Calculated properties

| compound | space group | system | functional | remark | result |
|---|---|---|---|---|---|
| barium gallium antimonide (Ba$_{3}$Ga$_{2}$Sb$_{4}$) | C2/m | n-type conduction | HSE06 with spin–orbit coupling | - | thermopower at 600 K for a doping level of 1e+19 cm⁻³ -4 μV K⁻¹ |
| CaScO$_{5}$As | C2/c | valence-band holes | HSE06 with spin–orbit coupling | - | thermopower at 600 K for a doping level of 1e+18 cm⁻³ 796 μV K⁻¹; thermopower at 600 K for a doping level of 1e+19 cm⁻³ 597 μV K⁻¹; thermopower at 600 K for a doping level of 1e+20 cm⁻³ 399 μV K⁻¹; thermopower at 600 K for a doping level of 1e+21 cm⁻³ 204 μV K⁻¹ |
| inverse spinel magnesium orthostannate | Imma | valence-band holes | HSE06 with spin–orbit coupling | - | thermopower at 600 K for a doping level of 1e+18 cm⁻³ 857 μV K⁻¹; thermopower at 600 K for a doping level of 1e+19 cm⁻³ 658 μV K⁻¹; thermopower at 600 K for a doping level of 1e+20 cm⁻³ 460 μV K⁻¹; thermopower at 600 K for a doping level of 1e+21 cm⁻³ 262 μV K⁻¹ |
| barium palladium hafnium oxide (Ba$_{2}$PdHfO$_{6}$) | Fm-3m | valence-band holes | HSE06 with spin–orbit coupling | - | thermopower at 600 K for a doping level of 1e+18 cm⁻³ 855 μV K⁻¹; thermopower at 600 K for a doping level of 1e+19 cm⁻³ 656 μV K⁻¹; thermopower at 600 K for a doping level of 1e+20 cm⁻³ 459 μV K⁻¹; thermopower at 600 K for a doping level of 1e+21 cm⁻³ 267 μV K⁻¹ |
| zinc indium arsenide (Zn$_{4}$InAs$_{3}$) | R-3m | valence-band holes | r²SCAN with spin–orbit coupling | The undoped crystal's own electrons and holes change the coefficient by 10 μV/K or more up to 10²¹ per cm³ at 300 K, up to 10²¹ at 600 K and up to 10²¹ at 900 K, and the second set's often at heavier doping and lower temperature too. Those values, of which some even have their sign reversed, hang on the overlap, and on giving electrons and holes the same relaxation time. r2SCAN can close a real gap. HSE06 gives these bands no gap | thermopower at 600 K for a doping level of 1e+21 cm⁻³ 1 μV K⁻¹ |
| hafnium silicon selenide (HfSiSe) | P4/nmm | valence-band holes | HSE06 with spin–orbit coupling | - | thermopower at 600 K for a doping level of 1e+18 cm⁻³ -4 μV K⁻¹; thermopower at 600 K for a doping level of 1e+19 cm⁻³ -4 μV K⁻¹; thermopower at 600 K for a doping level of 1e+21 cm⁻³ 3 μV K⁻¹ |
| SrB$_{2}$C$_{2}$ | I4/mcm | valence-band holes | HSE06 with spin–orbit coupling | - | thermopower at 600 K for a doping level of 1e+18 cm⁻³ 655 μV K⁻¹; thermopower at 600 K for a doping level of 1e+19 cm⁻³ 458 μV K⁻¹; thermopower at 600 K for a doping level of 1e+20 cm⁻³ 266 μV K⁻¹; thermopower at 600 K for a doping level of 1e+21 cm⁻³ 115 μV K⁻¹ |
| 4H-Ge | P63/mmc | holes | HSE06 with spin–orbit coupling | - | thermopower at 600 K for a doping level of 1e+18 cm⁻³ 459 μV K⁻¹; thermopower at 600 K for a doping level of 1e+19 cm⁻³ 288 μV K⁻¹; thermopower at 600 K for a doping level of 1e+20 cm⁻³ 127 μV K⁻¹ |
| niobium palladium sulfide (Nb$_{2}$PdS$_{5}$) | C2/m | n-type conduction | r²SCAN with spin–orbit coupling | The undoped crystal's own electrons and holes change the coefficient by 10 μV/K or more up to 10²⁰ per cm³ at 300 K, up to 10²¹ at 600 K and up to 10²¹ at 900 K, and the second set's often at heavier doping and lower temperature too. Those values, of which some even have their sign reversed, hang on the overlap, and on giving electrons and holes the same relaxation time. r2SCAN can close a real gap | thermopower at 600 K for a doping level of 1e+19 cm⁻³ -9 μV K⁻¹ |
| Ca12Al14O33 | I-4 | holes | HSE06 with spin–orbit coupling | The holes are so heavy that they may hop rather than move in bands, which the calculation assumes | thermopower at 600 K for a doping level of 1e+21 cm⁻³ 113 μV K⁻¹ |
| calcium zinc silicide (CaZnSi) | P6$_{3}$/mmc | valence-band holes | HSE06 with spin–orbit coupling | - | thermopower at 600 K for a doping level of 1e+20 cm⁻³ 9 μV K⁻¹ |
| TeO3 | C2/m | holes | HSE06 with spin–orbit coupling | - | thermopower at 600 K for a doping level of 1e+18 cm⁻³ 842 μV K⁻¹; thermopower at 600 K for a doping level of 1e+19 cm⁻³ 644 μV K⁻¹; thermopower at 600 K for a doping level of 1e+20 cm⁻³ 446 μV K⁻¹; thermopower at 600 K for a doping level of 1e+21 cm⁻³ 252 μV K⁻¹ |
| 10H-zinc sulphide | - | valence-band holes | HSE06 with spin–orbit coupling | - | thermopower at 600 K for a doping level of 1e+18 cm⁻³ 664 μV K⁻¹; thermopower at 600 K for a doping level of 1e+19 cm⁻³ 466 μV K⁻¹; thermopower at 600 K for a doping level of 1e+20 cm⁻³ 276 μV K⁻¹ |
| Ge$_{3}$As$_{2}$Te$_{6}$ | R3m | valence-band holes | HSE06 with spin–orbit coupling | - | thermopower at 600 K for a doping level of 1e+21 cm⁻³ 25 μV K⁻¹ |
| calcium yttrium bismuth oxide (Ca$_{2}$YBiO$_{6}$) | R3 | valence-band holes | HSE06 with spin–orbit coupling | The holes are so heavy that they may hop rather than move in bands, which the calculation assumes | thermopower at 600 K for a doping level of 1e+18 cm⁻³ 879 μV K⁻¹; thermopower at 600 K for a doping level of 1e+19 cm⁻³ 681 μV K⁻¹; thermopower at 600 K for a doping level of 1e+20 cm⁻³ 482 μV K⁻¹; thermopower at 600 K for a doping level of 1e+21 cm⁻³ 284 μV K⁻¹ |
| calcium titanium oxide (Ca$_{4}$Ti$_{3}$O$_{10}$) | Pbca | n-type conduction | r²SCAN with spin–orbit coupling | - | thermopower at 600 K for a doping level of 1e+18 cm⁻³ -648 μV K⁻¹; thermopower at 600 K for a doping level of 1e+19 cm⁻³ -450 μV K⁻¹; thermopower at 600 K for a doping level of 1e+20 cm⁻³ -255 μV K⁻¹; thermopower at 600 K for a doping level of 1e+21 cm⁻³ -87 μV K⁻¹ |